DFT results

[r2SCAN] CuBeAl2GeAs3S2 (space group C222, #21): formation energy = -0.58 eV/atom
[r2SCAN+rVV10] BiNiFeSbS2 (space group P21, #4): formation energy = -0.24 eV/atom
[r2SCAN] PbNd6Ge2S14 (space group P3, #143): formation energy = -1.72 eV/atom
[r2SCAN] Zn30SiTe29 (space group P1, #1): formation energy = -0.51 eV/atom
[r2SCAN] LuSc2WRu4 (space group R-3m, #166): formation energy = -0.50 eV/atom
[r2SCAN] Ba2YTaO6 (space group Fm-3m, #225): formation energy = -3.48 eV/atom
[r2SCAN+rVV10] Na2LaSb4O12Br (space group R-3, #148): formation energy = -1.95 eV/atom
[r2SCAN] IrPbSnGe (space group P21/c): formation energy = -0.08 eV/atom
[r2SCAN+rVV10] CsGe2SiP3 (space group Pnma): formation energy = -0.34 eV/atom
[r2SCAN+rVV10] In12Sn5Te12 (space group I-43m, #217): formation energy = -0.34 eV/atom
[r2SCAN] Yb6Cu22Al (space group Fm-3m): formation energy = -0.19 eV/atom
[r2SCAN+U+rVV10] Cu7Al2O10 (space group P-1, #2): formation energy = -1.45 eV/atom
[r2SCAN+rVV10] SiP2O7NH3 (space group P3): formation energy = -1.96 eV/atom
[r2SCAN] YPt3Be2 (space group P6/mmm): formation energy = -1.05 eV/atom
[r2SCAN+rVV10] Cs3InS3 (space group C2/m): formation energy = -1.32 eV/atom
[r2SCAN] TaCo3 (space group P63/mmc, #194): formation energy = -0.08 eV/atom
[r2SCAN+D4] Ra5Hg3Sb (space group Cmmm): formation energy = -0.60 eV/atom
[r2SCAN+rVV10] BiHf7Si7O27(BO3)(O2) (space group Pm, #6): formation energy = -3.19 eV/atom
[r2SCAN] TiTc2Al (space group Fm-3m): formation energy = -0.41 eV/atom
[r2SCAN+U+rVV10] LiCrF6 (space group P-1, #2): formation energy = -2.53 eV/atom
[r2SCAN] Ba2Cd3O5 (space group C2/m): formation energy = -1.89 eV/atom
[r2SCAN] Ti4GeN2 (space group Cmcm): formation energy = -1.41 eV/atom
[r2SCAN] Ni3IrN (space group Pm-3m): formation energy = 0.18 eV/atom
[r2SCAN+rVV10] HgBe2Te3 (space group Cmc21, #36): formation energy = -0.33 eV/atom
[r2SCAN+rVV10] As4S5 (space group P21/m): formation energy = -0.16 eV/atom
[r2SCAN] Hf2TiN (space group P63/mmc, #194): formation energy = -0.96 eV/atom
[r2SCAN] CsRbGd2O4 (space group P-6m2, #187): formation energy = -2.84 eV/atom
[r2SCAN] Sc4InGa (space group P-6m2, #187): formation energy = -0.49 eV/atom
[r2SCAN] TaNbV16N18 (space group Amm2, #38): formation energy = -1.33 eV/atom
[r2SCAN+rVV10] GaB3As4 (space group I-42m): formation energy = -0.07 eV/atom
[HSEsol] K40Cu7SbO16Se8 (space group Fmm2): formation energy = -1.15 eV/atom
[r2SCAN] MnFeAl3Si (space group Amm2, #38): formation energy = -0.24 eV/atom